Within LDA, a neutral vacancy on the aluminum sublattice (V_Al) (site 3 of 6) in Al₆P₅As [P3m1] (supercell of 48 atoms) (remark: doubtful: the moment doesn't fit the electron count, so bands are partly filled on this k-mesh) is found to have a net μ_spin per cell of 1.127 μB and a maximum site-projected spin moment of 0.178 μB.
The (101) surface of Ba2Mg [I4/mcm] (11.2 Å film) was studied in PBEsol, where its average nearest-neighbor distance ⟨d_NN⟩ equals 3.554 Å, its film thickness t from the outermost nuclear positions equals 9.238 Å and its minimum atomic pair distance r_min equals 3.326 Å.
The (110) surface of RuNiAl2 [P4/mmm] (8.4 Å film) was studied in vdW-DF-cx, where its D(E) averaged from about 0.2 eV below to about 0.2 eV above E_F equals 0.539 states/eV per atom.
Within optB86b-vdW, the (110) surface of TiZrN2 [P4/mmm] (11.0 Å film) is found to have a work function φ of 2.7 eV.
Within PBEsol, vanadium carbide (VC) [Immm] is found to have a D(E) averaged from about 0.4 eV below to about 0.4 eV above E_F of 0.565 states/eV per atom.
Within PBE, a 2D sheet of Mo₃SeS₂Te₃ (remark: doubtful: it includes the strain energy of another functional's geometry) is found to have a heat of formation of -0.5 eV atom⁻¹.
Within PBEsol, a (112̄0) slab of Mg-Bi compound MgBi [P6̄m2] (d_slab = 3.6 Å) is found to have an E_surf of 0.4 J/m^2.
A (010) slab of palladium nickel silicide (PdNiSi₂) [Pmc2₁] (d_slab = 5.8 Å) was studied in PBEsol, where its D(E) averaged from about 0.2 eV below to about 0.2 eV above E_F equals 0.569 states/eV per atom.